[PBE0-D3(BJ)//ωB97X-D3(BJ)] loss of I⁻ from GeBrI₂ on gas-phase electron attachment to leave neutral GeBrI (remark: not checked against measurements): 0 K thermochemical limit for the reaction = -1.83 eV
[ωB97M-V//ωB97X-D3(BJ)] gas-phase dissociative electron attachment e⁻ + ZrCl3(acac) → ZrCl3⁻ + acac, acac: acetylacetonato (remark: not checked against measurements; a ground state's spin is unsure): 0 K thermochemical limit for the reaction = 3.72 eV
[r2SCAN-D4//ωB97X-D3(BJ)] reaction CoCl₂(NH₂)(g) + e⁻ → CoCl(NH₂)⁺(g) + Cl(g) + 2e⁻ (remark: not checked against measurements; a ground state's spin is unsure): 0 K thermochemical limit for the reaction = 11.78 eV
[r2SCAN-D4//ωB97X-D3(BJ)] the gas-phase dissociative ionization e⁻ + HfF4(NMe3) → HfF4⁺ + NMe3 + 2 e⁻ (remark: not checked against measurements): 0 K thermochemical limit for the reaction = 14.92 eV
[ωB97M-V//ωB97X-D3(BJ)] gas-phase dissociative ionization e⁻ + SiMe(CF3) → SiMe⁺ + CF3 + 2 e⁻ (remark: not checked against measurements): 0 K thermochemical limit for the reaction = 10.05 eV
[ωB97M-V//ωB97X-D3(BJ)] the gas-phase dissociative electron attachment e⁻ + TaCl4(acac) → TaCl3(acac) + Cl⁻, acac: acetylacetonato (remark: not checked against measurements): 0 K thermochemical limit for the reaction = 0.28 eV
[CCSD(T)//ωB97X-D3(BJ)] Cl⁻ formation from gaseous HfCl(OH)₃ by electron-induced ion-pair dissociation, leaving Hf(OH)₃⁺ (remark: not checked against measurements): 0 K thermochemical limit for the reaction = 8.27 eV
[ωB97M-V//ωB97X-D3(BJ)] gas-phase dissociative ionization e⁻ + GeMe3(CH2Ph) → GeMe2(CH2Ph) + CH3⁺ + 2 e⁻ (remark: not checked against measurements): 0 K thermochemical limit for the reaction = 13.16 eV
[ωB97M-V//ωB97X-D3(BJ)] gas-phase electron-impact dissociative ionization InClBr₂ + e⁻ → Br⁺ + InClBr + 2e⁻ (remark: not checked against measurements): 0 K thermochemical limit for the reaction = 14.82 eV
[PBE0-D3(BJ)//ωB97X-D3(BJ)] O⁻ formation from gaseous IrO₂(OH)₂ by electron-induced ion-pair dissociation, leaving IrO(OH)₂⁺ (remark: not checked against measurements): 0 K thermochemical limit for the reaction = 11.06 eV
[r2SCAN-D4//ωB97X-D3(BJ)] loss of Cl⁻ from MoF₃Cl on gas-phase electron attachment to leave neutral MoF₃ (remark: not checked against measurements): 0 K thermochemical limit for the reaction = -0.05 eV
[r2SCAN-D4//ωB97X-D3(BJ)] gas-phase dissociative ionization e⁻ + InMe2(CH2Ph) → InMe2 + CH2Ph⁺ + 2 e⁻ (remark: not checked against measurements): 0 K thermochemical limit for the reaction = 9.31 eV
[r2SCAN-D4//ωB97X-D3(BJ)] reaction SiCl₂(SH)(g) + e⁻ → SiCl(SH)⁺(g) + Cl(g) + 2e⁻ (remark: not checked against measurements): 0 K thermochemical limit for the reaction = 11.92 eV
[B2GP-PLYP-D3(BJ)//ωB97X-D3(BJ)] the gas-phase ion-pair formation e⁻ + ZnMe(CH2SiMe3) → ZnMe⁻ + CH2SiMe3⁺ (rearranged) + e⁻ (remark: not checked against measurements): 0 K thermochemical limit for the reaction = 8.86 eV
[B2GP-PLYP-D3(BJ)//ωB97X-D3(BJ)] the gas-phase dissociative ionization e⁻ + SiMe2(OMe) → SiMe2 + OCH3⁺ (rearranged) + 2 e⁻ (remark: not checked against measurements): 0 K thermochemical limit for the reaction = 11.00 eV
[ωB97M-V//ωB97X-D3(BJ)] gas-phase dissociative ionization e⁻ + B(vinyl)2 → B(vinyl)⁺ + C2H3 + 2 e⁻ (remark: not checked against measurements): 0 K thermochemical limit for the reaction = 12.57 eV
[B2GP-PLYP-D3(BJ)//ωB97X-D3(BJ)] CoCl(C₂H₄)⁻ formation by electron attachment to gas-phase CoCl₂(C₂H₄) with loss of a neutral chlorine atom (remark: not checked against measurements): 0 K thermochemical limit for the reaction = 1.93 eV
[ωB97M-V//ωB97X-D3(BJ)] electron-induced heterolysis Ba(OH)₂ → Ba(OH)⁺ + OH⁻ in the gas phase (remark: not checked against measurements): 0 K thermochemical limit for the reaction = 7.26 eV
[ωB97M-V//ωB97X-D3(BJ)] the gas-phase dissociative electron attachment e⁻ + Co(SiH3)(CO)3 → Co(SiH3)(CO)2⁻ + CO (remark: not checked against measurements; the double hybrid and the other functionals disagree): 0 K thermochemical limit for the reaction = -0.61 eV
[r2SCAN-D4//ωB97X-D3(BJ)] gas-phase dissociative electron attachment e⁻ + WF5(OiPr) → WF4(OiPr)⁻ + F (remark: not checked against measurements): 0 K thermochemical limit for the reaction = 3.97 eV
[CCSD(T)//ωB97X-D3(BJ)] dissociative electron capture by Bi(OH) to form Bi + OH⁻ in the gas phase (remark: not checked against measurements): 0 K thermochemical limit for the reaction = 0.89 eV
[ωB97M-V//ωB97X-D3(BJ)] the gas-phase dissociative electron attachment e⁻ + SeCl(SH) → SeCl⁻ + SH (remark: not checked against measurements): 0 K thermochemical limit for the reaction = -0.04 eV
[r2SCAN-D4//ωB97X-D3(BJ)] gas-phase dissociative electron attachment e⁻ + MoCl(PMe3)2 → MoCl(PMe3)⁻ + PMe3 (remark: not checked against measurements): 0 K thermochemical limit for the reaction = 0.67 eV
[CCSD(T)//ωB97X-D3(BJ)] loss of H⁻ from BH₂(OH₂) on gas-phase electron attachment to leave neutral BH(OH₂) (remark: not checked against measurements; a structure keeps a stray imaginary mode; the neutral has a lower form): 0 K thermochemical limit for the reaction = 3.00 eV
[CCSD(T)//ωB97X-D3(BJ)] SnHI₂⁻ formation by electron attachment to gas-phase SnHI₃ with loss of a neutral iodine atom (remark: not checked against measurements): 0 K thermochemical limit for the reaction = -0.91 eV
[B2GP-PLYP-D3(BJ)//ωB97X-D3(BJ)] gas-phase dissociative ionization e⁻ + Ti(NMe2)3 → Ti(NMe2)2⁺ + NMe2 + 2 e⁻ (remark: not checked against measurements): 0 K thermochemical limit for the reaction = 9.32 eV
[ωB97M-V//ωB97X-D3(BJ)] gas-phase ion-pair formation e⁻ + Hhfac → CF3CCHC(O)CF3⁺ (rearranged) + OH⁻ + e⁻, parent molecule: hexafluoroacetylacetone (enol) (remark: not checked against measurements): 0 K thermochemical limit for the reaction = 11.88 eV
[r2SCAN-D4//ωB97X-D3(BJ)] gas-phase dissociative ionization e⁻ + SeH(OtBu) → Se(OtBu)⁺ + H + 2 e⁻ (remark: not checked against measurements): 0 K thermochemical limit for the reaction = 10.92 eV
[PBE0-D3(BJ)//ωB97X-D3(BJ)] gas-phase electron-impact dissociative ionization SiF₃(NH₂) + e⁻ → F⁺ + SiF₂(NH₂) + 2e⁻ (remark: not checked against measurements): 0 K thermochemical limit for the reaction = 24.18 eV
[B2GP-PLYP-D3(BJ)//ωB97X-D3(BJ)] gas-phase dissociative ionization e⁻ + GeMe3(tBu) → GeMe2(tBu) + CH3⁺ + 2 e⁻ (remark: not checked against measurements): 0 K thermochemical limit for the reaction = 13.16 eV
[r2SCAN-D4//ωB97X-D3(BJ)] dissociative (e,2e) ionization of gas-phase YBr₂(NH₂) to NH₂⁺ and neutral YBr₂ (remark: not checked against measurements): 0 K thermochemical limit for the reaction = 15.30 eV
[r2SCAN-D4//ωB97X-D3(BJ)] gas-phase DEA pathway from Sb(OH)₃ to the fragment anion OH⁻ and its neutral counterpart Sb(OH)₂ (remark: not checked against measurements): 0 K thermochemical limit for the reaction = 2.14 eV